Computed values

Crystal  Case  Functional  Remark  Bader effective charge of the Al being attacked [e]  net Bader charge on the departing O [e]
Al2O3 glass  reaction Al-O + HBr → Al-Br + H-O of one molecule with one Al-O bond, at one 1.74 Å bond picked as typical, with the attacked Al bonded to 4 O, and the leaving O to 3 Al at angles of 114° and 116° to the bond, before the molecule comes  r²SCAN+rVV10  a learned potential made the glass  2.48  -1.67